reaction CH3OH* → CH3* + OH* on Ru(0001) precovered with 1.3 hfac per nm², 1.59 nm² cell, hfac: hexafluoroacetylacetonate; harmonic transition-state theory on optB88-vdW//rev-vdW-DF2 (remark: the same calculation in rev-vdW-DF2 missed its lab check on clean surfaces' barriers; the barrier may be too high, as the path starts above the reactants' lowest state); log10 k_fwd (s⁻¹) at 200 °C: -6.6; log10 k_fwd (s⁻¹) at 300 °C: -3.0; log10 k_fwd (s⁻¹) at 400 °C: -0.4; 300 °C reverse rate constant per site at unit coverages, log10(k/s⁻¹): -9.8; log10 of the reactive sticking probability at 300 °C, assuming no blocking by the layer: -9.5
the reaction Al(CH3CH(CH2)CH3)2(Me-amd)* → Al(CH3CH(CH2)CH3)2* + Me-amd* on Al/Ru-terminated RuAl(110), Me-amd: N,N'-dimethylacetamidinate; harmonic transition-state theory on r2SCAN+rVV10//rev-vdW-DF2 (remark: the same calculation in rev-vdW-DF2 missed its lab check on barriers; the slab's lower magnetic state isn't used); log10 k_fwd (s⁻¹) at 200 °C: 7.2; log10 k_fwd (s⁻¹) at 300 °C: 8.4; log10 k_fwd (s⁻¹) at 400 °C: 9.3; 300 °C reverse rate constant per site at unit coverages, log10(k/s⁻¹): 7.7; log10 of the reactive sticking coefficient at 300 °C: 0.0
surface reaction (CH3)3CNH2_ads → CH3C(CH2)(CH3)NH2_ads + H_ads on Mo(110) with 10.7 × 10¹⁴ cm⁻² of preadsorbed F, periodic surface cell of 1.12 square nanometres; harmonic transition-state theory on rev-vdW-DF2 (remark: this method missed its lab check on clean surfaces' barriers; the layer rearranges into a higher form than its reference, and a lower one may exist; the layer has a lower arrangement that the search missed; may be too fast, as any rise to the separated fragments isn't counted); log10 k_fwd (s⁻¹) at 200 °C: 4.1; log10 k_fwd (s⁻¹) at 300 °C: 5.5; log10 k_fwd (s⁻¹) at 400 °C: 6.4
decomposition of CH3CH2CH2* to CH3CHCH2* and H* on the Sc/Si-terminated (010) surface of ScSi indexed with c < a < b; harmonic transition-state theory on rev-vdW-DF2 (remark: this method missed its lab check on barriers); log10 k_fwd (s⁻¹) at 200 °C: 6.3; log10 k_fwd (s⁻¹) at 300 °C: 7.6; log10 k_fwd (s⁻¹) at 400 °C: 8.6; 300 °C reverse rate constant per site at unit coverages, log10(k/s⁻¹): 10.1
reaction Ni(CH2CHCH2)(Cp)* → Ni(CH2CHCH2)* + (Cp)* on Ni-terminated δ-Ni2Si(100) (axes b < a < c) precovered with 2.9 N(CH3)2 per nm², periodic surface cell of 1.05 square nanometres; harmonic transition-state theory on optB88-vdW//rev-vdW-DF2 (remark: the same calculation in rev-vdW-DF2 missed its lab check on clean surfaces' barriers; the layer rearranges into a higher form than its reference, and a lower one may exist; an adsorbate's ring lies on the surface, and has nearly left its metal; the barrier may be too high, as the path starts above the reactants' lowest state; may be too fast, as any rise to the separated fragments isn't counted); log10 k_fwd (s⁻¹) at 200 °C: 2.4; log10 k_fwd (s⁻¹) at 300 °C: 4.3; log10 k_fwd (s⁻¹) at 400 °C: 5.6
surface reaction NbCl5* → NbCl4* + Cl* on silicon-terminated NbSi2(10-12) precovered with 6.5 CH3/nm², periodic surface cell of 1.53 square nanometres; harmonic transition-state theory on r2SCAN+rVV10//rev-vdW-DF2 (remark: the same calculation in rev-vdW-DF2 missed its lab check on clean surfaces' barriers; the surface itself rearranges; includes a transfer of charge that depends on the cell, and is probably overstated; the layer rearranges into a higher form than its reference, and a lower one may exist; may include a further rebuilding of the surface; getting through the layer probably has a higher barrier; may be too fast, as any rise to the separated fragments isn't counted); log10 k_fwd (s⁻¹) at 200 °C: -2.7; log10 k_fwd (s⁻¹) at 300 °C: -0.5; log10 k_fwd (s⁻¹) at 400 °C: 1.0
the reaction AlH2* + CuI* → AlH2I* + Cu* on Al/Cu-terminated θ-CuAl2(101); harmonic transition-state theory on rev-vdW-DF2 (remark: this method missed its lab check on barriers); log10(kf/s⁻¹) at 200 °C, per site at unit coverages: 9.5; log10(kf/s⁻¹) at 300 °C, per site at unit coverages: 10.0; log10(kf/s⁻¹) at 400 °C, per site at unit coverages: 10.3; 300 °C reverse rate constant per site at unit coverages, log10(k/s⁻¹): 11.2
the reaction Si3H8* → SiH3SiHSiH3* + H* on Si-terminated C54-TiSi2(111) precovered with 5.9 I per nm², 1.36 nm² cell; harmonic transition-state theory on optB88-vdW//rev-vdW-DF2 (remark: the same calculation in rev-vdW-DF2 missed its lab check on clean surfaces' barriers; it may split as it lands; the layer has a lower arrangement that the search missed); log10 k_fwd (s⁻¹) at 200 °C: -1.5; log10 k_fwd (s⁻¹) at 300 °C: 0.7; log10 k_fwd (s⁻¹) at 400 °C: 2.3
splitting of surface-bound CH2CHCH2 into surface-bound CH2CHCH and H on the Al/Rh-terminated (110) face of RhAl already carrying 4.0 Al(CH3) adsorbates per square nanometer, periodic surface cell of 1.01 square nanometres; harmonic transition-state theory on r2SCAN+rVV10//rev-vdW-DF2 (remark: the same calculation in rev-vdW-DF2 missed its lab check on clean surfaces' barriers); log10 k_fwd (s⁻¹) at 200 °C: 2.2; log10 k_fwd (s⁻¹) at 300 °C: 4.1; log10 k_fwd (s⁻¹) at 400 °C: 5.4; 300 °C reverse rate constant per site at unit coverages, log10(k/s⁻¹): 7.8
surface reaction MoBr4* → MoBr3* + Br* on silicon-terminated tetragonal MoSi2(112) precovered with 6.5 CH3/nm², periodic surface cell of 1.24 square nanometres; harmonic transition-state theory on RPBE//rev-vdW-DF2 (remark: the surface itself rearranges; the layer rearranges into a higher form than its reference, and a lower one may exist; an adsorbed state may be short-lived; the layer has a lower arrangement that the search missed; may include a further rebuilding of the surface; may be too fast, as any rise to the separated fragments isn't counted; the reactant is unbound in this method, so this means little); log10 k_fwd (s⁻¹) at 200 °C: -23.4; log10 k_fwd (s⁻¹) at 300 °C: -17.6; log10 k_fwd (s⁻¹) at 400 °C: -13.5
elementary step acac* → CH3CCHC(CH3)O* + O* on CoSi2(110) terminated by both Co and Si, acac: acetylacetonate; harmonic transition-state theory on RPBE//rev-vdW-DF2; log10 k_fwd (s⁻¹) at 200 °C: 6.4; log10 k_fwd (s⁻¹) at 300 °C: 7.5; log10 k_fwd (s⁻¹) at 400 °C: 8.4; 300 °C reverse rate constant per site at unit coverages, log10(k/s⁻¹): -3.9
the reaction Al(CH3CH(CH2)CH3)(CH2CHCH2)* → Al(CH3CH(CH2)CH3)* + CH2CHCH2* on Al-terminated NiAl(100); harmonic transition-state theory on optB88-vdW//rev-vdW-DF2 (remark: the same calculation in rev-vdW-DF2 missed its lab check on barriers); log10 k_fwd (s⁻¹) at 200 °C: 7.8; log10 k_fwd (s⁻¹) at 300 °C: 8.8; log10 k_fwd (s⁻¹) at 400 °C: 9.4; 300 °C reverse rate constant per site at unit coverages, log10(k/s⁻¹): 1.5
the reaction Al(C2H5)3F* → Al(C2H5)2F* + C2H5* on Al-terminated D023-ZrAl3(110); harmonic transition-state theory on RPBE//rev-vdW-DF2; log10 k_fwd (s⁻¹) at 200 °C: 8.5; log10 k_fwd (s⁻¹) at 300 °C: 9.3; log10 k_fwd (s⁻¹) at 400 °C: 10.0; 300 °C reverse rate constant per site at unit coverages, log10(k/s⁻¹): 7.0
reaction Co(tmeda)Cl* + Al(C2H5)3Cl* → Co(tmeda)(C2H5)Cl* + Al(C2H5)2Cl* on Al/Co-terminated CoAl(110), tmeda: tetramethylethylenediamine; harmonic transition-state theory on RPBE//rev-vdW-DF2 (remark: the program warned about an electronic state; only an estimate, as no saddle converged); log10(kf/s⁻¹) at 200 °C, per site at unit coverages: -9.8; log10(kf/s⁻¹) at 300 °C, per site at unit coverages: -5.9; log10(kf/s⁻¹) at 400 °C, per site at unit coverages: -3.1; 300 °C reverse rate constant per site at unit coverages, log10(k/s⁻¹): -5.7
reaction Ti(CH3CH(CH3)O)4* → Ti(CH3CH(CH2)O)(CH3CH(CH3)O)3* + H* on Si/Ti-terminated Ti5Si3(0001); harmonic transition-state theory on r2SCAN+rVV10//rev-vdW-DF2 (remark: the same calculation in rev-vdW-DF2 missed its lab check on barriers; run without spin, with rev-vdW-DF2's change with spin added; the program warned about an electronic state); log10 k_fwd (s⁻¹) at 200 °C: 4.8; log10 k_fwd (s⁻¹) at 300 °C: 6.2; log10 k_fwd (s⁻¹) at 400 °C: 7.1; 300 °C reverse rate constant per site at unit coverages, log10(k/s⁻¹): -5.9; log10 of the reactive sticking coefficient at 300 °C: 0.0
CH2CCH2* + O* -> CH2CCH* + OH* on Pt (111); harmonic transition-state theory on optB88-vdW//rev-vdW-DF2 (remark: the same calculation in rev-vdW-DF2 missed its lab check on barriers); log10(kf/s⁻¹) at 200 °C, per site at unit coverages: 0.2; log10(kf/s⁻¹) at 300 °C, per site at unit coverages: 2.5; log10(kf/s⁻¹) at 400 °C, per site at unit coverages: 4.0; 300 °C reverse rate constant per site at unit coverages, log10(k/s⁻¹): 3.0